Simulation summary

With rev-vdW-DF2, we obtain for RhBr3 (C2/m) a V/N of 26.5 Å3/atom.